{"formula": "amorphous oxide with a metal composition of In:Ga:Zn = 2:1:2", "case": "Zn atom (bonded to 4 O at 1.93 to 2.29 Å), defect-free, quenched sample 7", "xc": "LAK on r²SCAN geometries", "remark": "such values missed their lab check; a learned potential made the glass", "quadrupole coupling C_Q of ⁶⁷Zn [MHz]": 35.8}
{"formula": "Ga_Si substitutional defect near the Si3N4/Al0.25Ga0.75N interface, polar-face model", "case": "4.0 Å into the amorphous Si3N4 from interface 1, the metal face, (0001), of Al0.25Ga0.75N against Si3N4, at a site bonded to 4 N", "xc": "TASK", "remark": "one site in one model; its rebonding leaves an atom further out short of a bond; involves a charge at which the stack's own anions bond to each other; the same calculation in HSE06 missed its lab check", "effective correlation energy U (charge 0) [eV]": 0.55}
{"formula": "HfO2", "sg": "P4_2/nmc, #137", "case": "La_Hf center", "xc": "DD-RSH-CAM", "remark": "less sure for a partly filled d or f shell; set by a bond between the host's own atoms, which hardly bind the guest; this method missed its lab check", "transition level above valence band (+1/-1) [eV]": 2.11, "transition level below conduction band (+1/-1) [eV]": 5.23}
{"formula": "(Zn, Ta) co-doped rutile TiO2 with 4 Zn and 8 Ta on Ti sites in 12 formula units", "case": "lowest arrangement found, stress-free, space group P42/mnm", "xc": "DFT (PBEsol)", "remark": "not checked against measurements", "theoretical band gap [eV]": 2.85}
{"formula": "an O vacancy near the interface of amorphous Al2O3 on ZnO(11-20)", "case": "5.5 Å into the ZnO from interface 1, at a site bonded to 4 Zn", "xc": "HSE06 hybrid DFT", "remark": "one site in one model; a metastable level; this method missed its lab check; includes rebonding", "vertical level above valence band of ZnO (charge +1 to 0) [eV]": 2.54, "relaxation energy after the vertical transition (charge +1 to 0) [eV]": 1.17, "vertical level above valence band of ZnO (charge 0 to +1) [eV]": 0.25, "relaxation energy after the vertical transition (charge 0 to +1) [eV]": 1.12, "mass-weighted displacement ΔQ between the charge states (+1/0) [amu^½ Å]": 5.7}
{"formula": "amorphous oxide with a metal composition of In:Ga:Zn = 5:1:6", "case": "O atom (bonded to 3 In and 1 Zn; 2.52 Å from the defect) at an O vacancy (charge +2; the missing O was bonded to 3 In; nearest metals In at 2.1 Å, In at 2.3 Å, In at 2.4 Å, In at 3.0 Å and In at 3.2 Å)", "xc": "r2SCAN meta-GGA", "remark": "not checked against measurements; a learned potential made the glass; without the cell's charged background, about 0.2 eV higher per unit of positive charge; with the core hole its sign may differ", "initial-state O 1s binding-energy shift (relative to its element's mean in the defect-free film) [eV]": 0.20, "initial-state O 1s binding-energy shift (relative to the same atom without the defect) [eV]": 0.52}
{"formula": "AlN", "case": "(Be_Al + Si_Al) complex, charge 0", "xc": "r2SCAN meta-GGA", "Bader charge of N (one atom 1.0 Å from the defect's centre) [e]": -2.36, "Bader charge of N (mean over 4 atoms 2.4 Å from the defect's centre) [e]": -2.39, "Bader charge of Al (mean over 3 atoms 2.6 Å from the defect's centre) [e]": 2.40, "Bader charge of N (mean over 2 atoms 3.2 Å from the defect's centre) [e]": -2.39, "Bader charge of Al (one atom 3.4 Å from the defect's centre) [e]": 2.40, "Bader charge of Al (mean over 2 atoms 4.0 Å from the defect's centre) [e]": 2.40}
{"formula": "4H-SiC", "case": "Ca_Si center, 4H polytype, charge +1, spin 3/2, on the quasi-cubic site of Si, about Cs symmetry, nucleus: Ca with 5 C at 2.24 to 2.98 Å, part of the defect, 2.25 Å from the atom with the most spin", "xc": "DD-PBE0 on HSE06 geometries", "remark": "a state with opposed spins is lower; the ground state is unsure; the isotropic part lacks core polarization", "isotropic ⁴³Ca hyperfine coupling a [MHz]": 4.73, "axial ⁴³Ca hyperfine coupling b (A∥ = a + 2b) [MHz]": 0.52}